DFT results

According to r2SCAN+U, Cu2MgO4 (I4_1/amd, no. 141) has a computed smallest direct band-gap energy Eg,dir of 1.28 eV.
According to HSE, In2AlAs3 (I-4m2) has a computed smallest direct band-gap energy Eg,dir of 1.05 eV and a bandgap calculated with spin–orbit coupling (SOC) of 0.94 eV.
At the HSE level, AgScSe2 (R3m, no. 160) shows a computed smallest direct band-gap energy Eg,dir of 2.44 eV and a bandgap calculated with spin–orbit coupling (SOC) of 1.58 eV.
At the HSE level, c-In2O3 shows a computed smallest direct band-gap energy Eg,dir of 2.63 eV and a density ρ of 7.07 g cm⁻³. In the lab, In2O3 (Ia-3) shows an optical gap of 3.7 eV and a density of 7.18 g/cm³ (bcc).